First-principles data

TaRu3Co2Al4 (space group Amm2), (010) surface, 4.2 Å film
functional: GGA-PBEsol
DOS near EF (about ±0.2 eV): 0.974 states/eV per atom
spin polarization ratio near the Fermi energy: -25.24 %
highest spin moment of any atom: 1.216 μB

(100)-oriented Au9Sn surface (space group C2/m), 4.7 Å thick film
functional: LDA
DOS near EF (about ±0.2 eV): 0.245 states/eV per atom

(100)-oriented CrB-type YGe surface (space group Cmcm), 6.4 Å thick film
functional: r²SCAN
DOS near EF (about ±0.2 eV): 1.048 states/eV per atom

Ti8Ta (space group I4/mmm), (110) surface, 6.1 Å film
functional: r²SCAN
DOS near EF (about ±0.2 eV): 1.982 states/eV per atom

Y5PdTe4, (110) film, thickness: approx. 13 Å, indexing: ordered cell, substitution: S for outermost Te
functional: GGA-PBEsol
DOS near EF (about ±0.2 eV): 0.755 states/eV per atom

ZrCoPt2 (space group I4/mmm)
functional: AM05
DOS near EF (about ±0.2 eV): 0.884 states/eV per atom
average electron speed at the Fermi level: 2.543 10⁵ m/s
spin polarization ratio near the Fermi energy: -57.47 %
highest spin moment of any atom: 1.359 μB

LaNbSi3 (space group P63/mmc)
functional: r²SCAN
DOS near EF (about ±0.2 eV): 0.482 states/eV per atom

RhNiCuGa, (110) film, approximately 8 Å thick, with Au on the outermost Cu sites
functional: r²SCAN
remark: doubtful
DOS near EF (about ±0.2 eV): 0.643 states/eV per atom

Fe4CoSi, (101) film, thickness: approx. 11 Å, indexing: ordered cell, substitution: Os for outermost Fe
functional: r²SCAN
DOS near EF (about ±0.2 eV): 0.553 states/eV per atom
spin polarization ratio near the Fermi energy: -20.68 %
highest spin moment of any atom: 2.994 μB

WTi2SiC4 (space group P3m1)
functional: LDA
DOS near EF (about ±0.2 eV): 0.335 states/eV per atom

(001)-oriented Ru3Rh2CoAl6 surface (space group Immm), 12.5 Å thick film
functional: N12
DOS near EF (about ±0.2 eV): 0.477 states/eV per atom

YScNi2Zn (space group Imm2), (010) surface, 10.4 Å film
functional: r²SCAN
DOS near EF (about ±0.2 eV): 0.835 states/eV per atom